First-principles data

When EuB2O4 in Pbcn is calculated with r2SCAN, the total magnetic moment per atom is 1.00 Bohr magnetons per atom.
We ran r2SCAN on IrYZn4 in F-43m and found that its energy offset between the first and second valence bands is 1.50 eV.